Simulation summary

Calculations on hydrogen interstitial (H_i) in amorphous Ga-Zn oxide with Ga:Zn = 1:5 (independent structural model 3 with 150 atoms) with HSE06 (relaxed in HSE06) (remark: a learned potential made the glass; the activation energy is too high, to judge by measurements) yield a migration energy for long-range transport measured from the global-minimum site, charge state +1 of 1.02 eV.

Calculations on missing oxygen atom in amorphous In-Ga-Zn oxide with In, Ga and Zn in the atomic ratio 2:1:1 (independent structural model 2 with 171 atoms) with HSE06 (remark: a learned potential made the glass; not checked against measurements; corrected for the glass's own relaxation) yield a migration energy for long-range transport measured from the global-minimum site, charge state +2 of 1.06 eV.

With HISS, we obtain for H interstitial in 1:3:2 (In:Ga:Zn) amorphous In-Ga-Zn oxide (independent structural model 5 with 168 atoms) (remark: a learned potential made the glass; the activation energy is too high, to judge by measurements; the highest saddle's energy is only estimated) a migration energy for long-range transport measured from the global-minimum site, charge state +1 of 1.56 eV.

Calculations on H interstitial in 5:1:6 (In:Ga:Zn) amorphous In-Ga-Zn oxide (independent structural model 5 with 162 atoms) with r²SCAN (remark: a learned potential made the glass; the activation energy is too high, to judge by measurements) yield a migration energy for long-range transport measured from the global-minimum site, charge state +1 of 1.13 eV.